Computed values

crystal  symmetry  system  functional  remark  result
amorphous mixed oxide of indium, gallium and zinc in the atomic proportions 2:3:1  -  O atom (neighbours Ga at 1.86 Å (which has 4 O), In at 2.13 Å (5 O), In at 2.14 Å (6 O); 3.25 Å from the defect) at an O vacancy (charge +2; the missing O was bonded to 2 In and 1 Ga; nearest metals In at 2.1 Å, In at 2.4 Å, Ga at 2.8 Å, Ga at 3.1 Å and Zn at 3.3 Å)  r²SCAN ΔSCF  not checked against measurements; a learned potential made the glass; includes a lasting rearrangement of the glass; without the cell's charged background, about 0.2 eV higher per unit of positive charge  O 1s binding energy relative to the average for oxygen in the defect-free film -0.45 eV
In at the Σ13 (431)[-111] symmetric tilt grain boundary in bcc Mo  -  substituting on the most compressed Mo site, one solute atom per 1.01 nm²  DFT (r2SCAN)  this method missed its lab check  energy of the segregated solute minus that of the solute on a substitutional site in bulk Mo -0.13 eV
SiH2Cl2* → SiH2Cl* + Cl* step on a CoSi(100) slab with Co/Si termination and 3.2 Me-amd per nm² already adsorbed  -  1.56 nm² cell, Me-amd: N,N'-dimethylacetamidinate  RPBE//rev-vdW-DF2  the layer rearranges into a lower form than its reference; the layer has a lower arrangement that the search missed  reverse barrier height, Eb,rev, from products at infinite separation on the surface 1.50 eV
gaseous RhHF2  -  name: difluorohydridorhodium  G0W0@ωB97X-D3(BJ)//ωB97X-D3(BJ)  not checked against measurements  ionization energy of occupied level 1, counted from the highest, degenerate levels grouped 10.7 eV; ionization energy of occupied level 2, counted from the highest, degenerate levels grouped 11.6 eV; ionization energy of occupied level 3, counted from the highest, degenerate levels grouped 11.8 eV; ionization energy of occupied level 4, counted from the highest, degenerate levels grouped 12.0 eV; ionization energy of occupied level 5, counted from the highest, degenerate levels grouped 12.9 eV; ionization energy of occupied level 6, counted from the highest, degenerate levels grouped 14.0 eV
cubic (zinc-blende) ZnS(110) with H2S adsorbed two-thirds molecularly and one-third dissociatively as SH and H, at one molecule per surface Zn site  -  band of the bend of SH bonded to Hf and Zn (the 3rd highest in wavenumber of 4 such; one mode per cell) at the reacting site after the step S-H* + HfCl4 → S-HfCl3* + HCl, lateral cell size 1.2 nm²  r²SCAN+rVV10  not checked against measurements; the product may have lower forms  out-of-plane IR intensity per cell 0.2 km/mol
O vacancy decorated with 2 F atoms in the interfacial region of Al2O3 on Si(001)  -  interface 1 (upper Si(001) against Al2O3) + 0.2 Å into a-Al2O3  hybrid DFT (HSE06)  one site in one model; shallow levels aren't counted  stable defect charge state q from VBM to CBM of Si 0.00 e
clean (10-10) surface of wurtzite ZnO  -  S atom (in C2H5S; bonded to C, and to Zn of the surface; accepting an H bond from O) of reacted EtSH (split into C2H5S (on Zn) and H (on O)), adsorbed at a surface density of 0.75 × 10¹⁴ per cm²  PBEsol ΔSCF on r²SCAN+rVV10 geometries  not checked against measurements; other products may be lower  S 2p3/2 binding energy minus that of S attached to H and C in gaseous CH3CH2SH -2.42 eV
bixbyite indium oxide  No. 206  Os at the In position, charge +1, spin 1, on the In site with 6 O at a mean 2.18 Å, about Ci symmetry  PBEsol on HSE06 geometries  -  total indium spin population 0.02 electrons; total oxygen spin population 0.48 electrons; total osmium spin population 1.50 electrons
β-Si3N4(0001) with surface densities of 6.0 nm⁻² for NH2 and 6.0 nm⁻² for NH  -  band of the antisymmetric Si-N stretch of NH bonded to two Si (one mode per cell) at the reacting site before the step Ru(chd)(CO)3 → Ru(chd)(CO)2* + CO (chd = 1,3-cyclohexadiene), lateral cell size 1.5 nm²  DFT-PBEsol  such values missed their lab check in r2SCAN+rVV10; less sure, as it couples to atoms that were held  ω_harm 931 cm⁻¹
InGaZnO4 in the R3m structure with 11.1% Re occupancy of the Zn positions (dopant density 1.4×10²¹ cm⁻³)  -  crystal whose Ga and Zn sit in distinct layers, charge-neutral dopants in a periodic supercell, lattice of the undoped host from r2SCAN, local symmetry 1, spin-orbit omitted  TASK on r²SCAN geometries  not checked against measurements; another form is close in energy, and other methods may prefer it  theoretical mean energy of the lowest majority-spin Re d gap level relative to the VBM 0.93 eV; theoretical bottom of the lowest majority-spin Re d level in the gap (above the valence band edge) 0.91 eV; theoretical top of the lowest majority-spin Re d-derived in-gap level above the valence band maximum 0.94 eV; fractional occupation of the lowest majority-channel Re d level in the gap 100 %; share on Re of the lowest majority-spin Re d level in the gap 68 %
Ga2O3 in the amorphous state  -  Ga atom (bonded to 4 O; to 5 O without the defect; 2.76 Å from the defect) at interstitial H (charge +1; as a hydroxyl; nearest metals Ga at 2.5 Å, Ga at 2.5 Å, Ga at 2.6 Å, Ga at 2.8 Å and Ga at 2.8 Å)  DFT (r2SCAN)  such values missed their lab check; a learned potential made the glass  C_Q(⁷¹Ga) 19.0 MHz; EFG tensor asymmetry 0.86
amorphous SiO2 with 4.1 OH per nm²  -  W atom (in a molecule with no bond to the surface; bonded to 6 Cl) of intact adsorbed WCl6, coverage 0.69 per nm²  r²SCAN ΔSCF on r²SCAN+rVV10 geometries  not checked against measurements; one small patch, and a learned potential made the glass; the surface is metastable, as it has a lower form; less sure, as electrons probably drifted into a level that the hole pulls down; less sure for a transition metal in a compound  W 4f7/2 BE shift from W with 6 bonded Cl neighbors in WCl6 vapor -0.61 eV; W 4f7/2 BE shift due to final-state effects, referenced to W with 6 bonded Cl neighbors in WCl6 vapor -0.87 eV
Si0.5Ge0.5(100), with OH on each dimer's Si and H on its Ge, on alternate sides of the row  -  band of the O-H stretch of OH bonded to Si (3 modes per cell) at the reacting site before the step O-H* + HfCl4 → O-HfCl3* + HCl, lateral cell size 1.2 nm²  r²SCAN+rVV10  one random arrangement of the alloy  intensity-weighted centroid of the harmonic frequencies 3800 cm⁻¹; anharmonic frequency (Morse estimate) 3611 cm⁻¹; harmonic vibrational frequency upon H-to-D isotopic substitution 2767 cm⁻¹
breaking of the Ti-O bond in a cluster model of TiO2, Ti(OH)2F-OTi(OH)3, on reaction with HF in the aqueous phase  -  with 3 extra explicit water molecules and 1 M etchant, route where the new group first attaches to the metal  ωB97M-V/C-PCM//B3LYP-D4  this method missed its lab check; the metal has fewer neighbors than in many solids, so may react far more easily than its film; the metal may hold too few waters; ωB97M-V's barriers on metals are below measured ones; forms with a further bridge, which can be much lower, were left out  activation free energy at 25 °C (largest rise from the reactants or any earlier minimum) 63.0 kJ mol⁻¹; log10 k (Eyring, per bond, k in s⁻¹, 25 °C, 1 M etchant) 1.7
a-InGaO (In:Ga = 2:1)  -  O atom (of a hydroxyl; neighbours Ga at 1.86 Å (which has 5 O), In at 2.16 Å (5 O); H at 1.026 Å; 1.03 Å from the defect) at interstitial H (charge +1; as a hydroxyl; nearest metals In at 2.3 Å, Ga at 2.4 Å, Ga at 2.7 Å, In at 3.0 Å and In at 3.2 Å)  LAK with a full core hole on r²SCAN geometries  such values missed their lab check; a learned potential made the glass  O K-edge NEXAFS onset shift referenced to the same atom without the defect 1.92 eV; O K-edge XAS spectral centroid relative to that of the same atom in the absence of the defect 1.19 eV
gaseous Ir(OAc)2  -  name: bis(acetato)iridium  binary-encounter-Bethe (BEB) theory on G0W0 levels//ωB97X-D3(BJ)  not checked against measurements  total electron ionization cross section at 10 eV 0.581 Å²; total electron ionization cross section at 12 eV 1.52 Å²; total electron ionization cross section at 15 eV 3.61 Å²; total electron ionization cross section at 20 eV 8.11 Å²; total electron ionization cross section at 30 eV 15.0 Å²; total electron ionization cross section at 50 eV 21.0 Å²
Mo diffusion along the Σ7 (21-30)[0001] symmetric tilt grain boundary in hcp Ru  -  -  RPBE  the same calculation in r2SCAN missed its lab check; may depend on the cell's width  [0001] diffusion activation energy, migration plus any defect formation 2.38 eV; activation energy difference relative to bulk diffusion, along the easiest direction -2.51 eV; lowest grain-boundary diffusion activation energy relative to bulk, including the segregation energy -2.87 eV
near-interface Ge dangling-bond defect backed by one Ge and two Si at SiO2 on relaxed Si0.5Ge0.5(001)  -  0.5 Å into the Si0.5Ge0.5 from interface 2, total charge 0, reaction: Ge-H + NH3 → Ge-NH2 + H2  RPBE + transition-state theory with a kT/h prefactor  one path at one site in one model; an end point may not be fully relaxed; not checked against measurements  log10(k_rev/s⁻¹) with zero-point energy correction at 125 °C 10.6; log10(k_rev/s⁻¹) with zero-point energy correction at 400 °C 11.8
hexagonal lanthanum oxide  No. 164  vacancy–H defect pair (V_O–H_i), charge -3, spin 1, on the O site with 4 La at a mean 2.39 Å, about C3v symmetry, nucleus: La with 6 O at 2.41 to 2.87 Å, 3.71 Å from the atom with the most spin  hybrid DFT (HSE06)  not fully relaxed  N↑ − N↓ in the atom's Voronoi cell 0.123 electrons; site-projected net spin of s character (PAW sphere) -0.002 electrons; p contribution to the site's PAW-sphere spin magnetisation 0.007 electrons; Nd↑ − Nd↓ in the atom's PAW sphere 0.040 electrons; f-projected spin magnetization within the atom's PAW sphere 0.010 electrons
ordered ZnSe0.25S0.75  No. 215  As at the S position, alloy with ordered site occupancies  DD-RSH-CAM  this method missed its lab check on levels  free-to-bound emission linewidth at room temperature (electron capture in charge state 0) 0.42 eV
one Co adatom on strained Ti(0001) (εxx = εyy = +1.5%)  -  -  RPBE  not checked against measurements; the adatom is metastable, as it's lower once it enters or rearranges the surface; functionals disagree on its spin  minimum activation energy for surface diffusion by hopping 0.217 eV; energy barrier for the exchange mechanism with a surface atom 1.170 eV
gaseous Hf(NMe2)3(OMe)  -  name: tris(dimethylamido)(methoxo)hafnium  G0W0@ωB97X-D3(BJ)//ωB97X-D3(BJ)  not checked against measurements  ionization energy of occupied level 13, counted from the highest, degenerate levels grouped 22.6 eV; ionization energy of occupied level 14, counted from the highest, degenerate levels grouped 26.8 eV; ionization energy of occupied level 15, counted from the highest, degenerate levels grouped 29.7 eV; ionization energy of occupied level 16, counted from the highest, degenerate levels grouped 39.3 eV
monoclinic HfO2(001) surface after amination, with 3.8 bridging NH2 per nm² and 3.8 bridging OH per nm²  -  band of the O-H stretch of hydrogen-bonded OH bonded to three Hf (one mode per cell) at the reacting site after the step N-H* + HfCl4 → N-HfCl3* + HCl, lateral cell size 1.1 nm²  r²SCAN+rVV10  such values missed their lab check in r2SCAN+rVV10; the product may have lower forms  ω_harm 3532 cm⁻¹; harmonic vibrational frequency upon H-to-D isotopic substitution 2567 cm⁻¹
CoFe  Pm-3m  in tension along [111], other stresses relaxed  DFT-PBEsol  -  ρv² of the slowest elastic wave at 12.5% elongation 27.1 GPa; ρv² of the slowest elastic wave at 17.5% elongation 15.6 GPa
tantalum nitride  No. 225  free-standing (111) nanofilm (thickness 1.91 nm), 15-atomic-layer slab, Ta termination on both surfaces, 300 K, current ∥ [10-1]  PBEsol + non-self-consistent spin-orbit coupling on rescaled r²SCAN geometries  not checked against measurements  G_ball/W (ΔEF = -0.2 eV) 20.1 G₀/nm; G_ball/W (ΔEF = -0.1 eV) 21.0 G₀/nm; G_ball/W (ΔEF = +0.1 eV) 23.2 G₀/nm; G_ball/W (ΔEF = +0.2 eV) 22.9 G₀/nm
amorphous mixed oxide of indium, gallium and zinc in the atomic proportions 2:1:1  -  O atom (bonded to 3 In and 1 Ga; 2.57 Å from the defect) at an O vacancy holding two H (charge 0; as two H on metals; the missing O was bonded to 3 In; nearest metals In at 1.9 Å, In at 2.1 Å, In at 2.3 Å, In at 3.1 Å and Ga at 3.4 Å)  DFT (r2SCAN)  such values missed their lab check; a learned potential made the glass  ¹⁷O QCC (C_Q) 2.02 MHz; EFG tensor asymmetry 0.34
the reaction Rh(C2H4)(acac)* → Rh(acac)* + C2H4* on Rh(100)  -  acac: acetylacetonate  harmonic transition-state theory on r²SCAN+rVV10//rev-vdW-DF2  the same calculation in rev-vdW-DF2 missed its lab check on barriers  decadic logarithm of the forward rate coefficient in s⁻¹ at 200 °C 6.4; decadic logarithm of the forward rate coefficient in s⁻¹ at 300 °C 7.5; decadic logarithm of the forward rate coefficient in s⁻¹ at 400 °C 8.2; base-10 logarithm of the per-site reverse rate constant in s⁻¹ at 300 °C and unit coverages 8.3
gallium nitride  -  B–Ga defect pair (B_Ga–Ga_i), charge 0, spin 1/2, about Cs symmetry, nucleus: Ga with 3 N at 1.94 to 1.95 Å and 1 B at 2.00 Å, 2.99 Å from the atom with the most spin  r²SCAN on HSE06 geometries  -  ⁶⁹Ga quadrupole coupling constant -15.0 MHz; N↑ − N↓ in the atom's Voronoi cell 0.100 electrons
reaction SiF4* → SiF3* + F* on Si-terminated PtSi(011) (axes b < a < c) precovered with 10.1 Si per nm²  -  simulation cell of 1.58 nm² in the surface plane  harmonic transition-state theory on optB88-vdW//rev-vdW-DF2  the same calculation in rev-vdW-DF2 missed its lab check on clean surfaces' barriers  decadic logarithm of the forward rate coefficient in s⁻¹ at 200 °C 3.3; decadic logarithm of the forward rate coefficient in s⁻¹ at 300 °C 4.7; decadic logarithm of the forward rate coefficient in s⁻¹ at 400 °C 5.7; base-10 logarithm of the per-site reverse rate constant in s⁻¹ at 300 °C and unit coverages -1.1; reactive sticking coefficient at 300 °C (log10) -7.6
4H-SiC  P63mc  P on C's site next to interstitial C, on the hexagonal site of C, net spin 1 μB at charge 0 and 0 μB at charge -1  DFT (r2SCAN)  such barriers missed their lab check, and real ones can be far lower  Eb,n (classical, CC diagram, q = 0 before capture) 0.11 eV; Marcus barrier for electron capture in charge state 0 0.07 eV; Eb (Marcus), hole capture, q = -1 1.63 eV
zirconium disilicide  No. 63  free-standing [100] NW (diameter 1.32 nm), 30 atoms per unit cell, composition Zr10Si20  PBEsol + non-self-consistent spin-orbit coupling on rescaled r²SCAN geometries  partly reconstructed from the ideal cut  density of states at the Fermi level 0.395 states/(eV atom)
amorphous InGaZnO4 surface model (OH coverage = 6.9 nm⁻²)  -  band of the antisymmetric Mo-O stretch of O bonded to Ga and Mo (mixed with the Ga-O stretch of O bonded to Ga and Mo; one mode per cell) at the reacting site after the step O-H* + O-MoO2Cl* → (O)2MoO2* + HCl (earlier: MoO2Cl2 binds at O-H and loses Cl as HCl), lateral cell size 1.2 nm²  r²SCAN+rVV10  such values missed their lab check in r2SCAN+rVV10; one small patch, and a learned potential made the glass; the product may have lower forms  ω_harm 761 cm⁻¹; harmonic vibrational frequency upon H-to-D isotopic substitution 760 cm⁻¹